Crystal & Space group & System & Method & Remark & Result & expt. \\
\hline
Cu(111) with one in four surface atoms substituted by Pd & - & - & r²SCAN+rVV10 & the added element's arrangement is assumed & electron work function 4.99 eV & - \\
ruthenium monosilicide & Pm-3m & (100) surface plane, outer planes as cut: Si/Ru/Si/Ru at depths of 0.0/1.5/2.9/4.4 Å & rev-vdW-DF2 & not checked against measurements & electron work function 5.49 eV & - \\
pentamolybdenum trisilicide & I4/mcm & (100) surface plane, outer planes as cut: Mo2Si2/Mo2/Si2/Mo2 at depths of 0.0/0.7/1.6/2.2 Å, axes: 9.7 × 9.7 × 4.9 Å & r²SCAN+rVV10//rev-vdW-DF2 & not checked against measurements & electron work function 4.91 eV & - \\
nickel monoaluminide & Pm-3m & (2 -1 1) face, unreconstructed, vicinal to Al-ended (100), second lowest-energy edge termination in PBEsol at midway chemical potentials, whose least coordinated atom is Ni with 8 neighbours, with 1 fewer Al atom per period than the crystal and its terraces would have & r²SCAN+rVV10 on rescaled PBEsol geometries & not checked against measurements & electron work function 4.50 eV & - \\
tantalum nitride & P-6m2 & (10-10) surface plane, relaxed 17.8 Å WC-type slab, 1×1 surface unit cell, cut between layers 1.70 Å apart to expose nitrogen on one face and tantalum on the opposite face & DFT-r2SCAN & - & electron work function (on the side cut with N outermost) 5.45 eV; electron work function (on the side cut with Ta outermost) 3.76 eV & - \\
TiN(111), with a full layer of O in the places of the next N & - & - & RPBE on r²SCAN+rVV10 geometries & an idealized termination & electron work function 5.39 eV & - \\
Al3Ta & I4/mmm & (213) surface, outer planes as cut: Al/Al/Ta/Al at depths of 0.0/0.4/0.7/1.1 Å, axes: 3.8 × 3.8 × 8.6 Å & rev-vdW-DF2 & not checked against measurements & electron work function 4.35 eV & Al3Ta (phase not stated): work function = 3 eV (1500 K, approximate) \\
nickel monosilicide & Pnma & (111) surface plane, outer planes as cut: Ni/Ni/Si/Ni at depths of 0.0/0.3/1.0/1.2 Å, axes: 5.2 × 3.4 × 5.6 Å & RPBE//rev-vdW-DF2 & not checked against measurements & electron work function 4.30 eV & NiSi (Pnma): work function = 4.84 eV \\
Rh(111) under 3% of biaxial compression & - & - & r²SCAN+rVV10 & the slab's magnetism may be an artefact & electron work function 5.32 eV & - \\
ruthenium & P6$_3$/mmc & triangular cluster of 10 Ru adatoms on the (0001) surface, one monolayer in height, in registry with no stacking fault, not reconstructed, 6×6 periodic cell, perimeter of type A steps (square microfacets) & DFT-PBEsol & - & electron work function 4.68 eV & - \\
nickel disilicide & - & (553) surface plane, CaF₂ structure, non-reconstructed, cut off-axis from (111), complete Si–Ni–Si sandwich atop each terrace, step-edge termination of minimum PBEsol energy midway between the Si-rich and Ni-rich limits, fewest neighbors on Ni (6), no excess of either element & r²SCAN+rVV10 on rescaled PBEsol geometries & not checked against measurements & electron work function 4.76 eV & - \\
Ni2Si & Pnma & (110) surface, outer planes as cut: Ni/Ni/Ni/Si at depths of 0.0/0.2/0.6/0.8 Å, axes: 5.0 × 3.7 × 7.0 Å & r²SCAN+rVV10//rev-vdW-DF2 & not checked against measurements & electron work function 4.67 eV & Ni2Si (Pnma): work function = 4.94 eV \\